Calculated properties

crystal & space group & system & functional & electron affinity [eV] \\
\hline
ordered Si$_{0.5}$Sn$_{0.5}$ & #25 & (100)-oriented surface, H-terminated 14.9 Å slab & r2SCAN meta-GGA & 3.65 \\